First-principles data

YSc4N5 [I4/m]; r²SCAN; magnetic moment 0.0 Bohr magnetons per atom
Y2Zn2Se5 [Cm]; r2SCAN+rVV10; formation energy ΔE_cp relative to the most competing phases 18 meV atom⁻¹
Ta7B2 [C2/m]; r²SCAN; magnetic moment 0.0 Bohr magnetons per atom
AgGa2ZrO6 [C2/c, monoclinic]; r²SCAN; atomic volume 13 Å^3/atom
Cu2CoSbO5 [P-1, triclinic]; r2SCAN+U+rVV10; density 5.92 g/cm^3; formation energy ΔE_cp relative to the most competing phases 124 meV atom⁻¹
Cr8B [P-4m2]; r²SCAN; atomic volume 12 Å^3/atom
CoPd7S2 [P1, triclinic], (010) facet; r²SCAN (remark: perhaps lowered by a distortion); surface energy σ 1.1 J/m²
Na2MnN2 [Ibam, orthorhombic]; PBEsol; E_f -0.3 eV atom⁻¹
Fe7Si [Pm-3, cubic], (312) facet; r²SCAN; E_vac − E_F 4.0 eV
TiNbCrMnNi [Cm, monoclinic]; r²SCAN (remark: the magnetic order is undecided); maximum on-site magnetic moment 2.92 Bohr magnetons; net magnetization 0.00 T; magnitude of the spin polarization at the Fermi level 0.00 %
Ir2FeAl [Fm-3m], (211) surface; r²SCAN; E_vac − E_F 4.6 eV
CuMg2InSe4 [Cm]; HSE06; calculated E_g^dir 1.03 eV; calculated band gap with SOC 1.01 eV
Ba2Sr2BeO5 [C2/m]; r²SCAN; atomic volume 16 Å^3/atom
LiBe4In4Al5Si6N20 [Pc, monoclinic]; G₀W₀@r2SCAN; calculated difference between the direct and fundamental G0W0 band gaps without excitonic effects 0.15 eV
Pb2TiO3 [Cmcm, orthorhombic]; r2SCAN+U+rVV10; density 8.62 g/cm^3; formation energy ΔE_cp relative to the most competing phases 282 meV atom⁻¹; electronic density of states at the Fermi level N(E_F) 0.19 per eV per atom
Ba3WAs4 [P-421c, tetragonal]; r²SCAN; atomic volume 32 Å^3/atom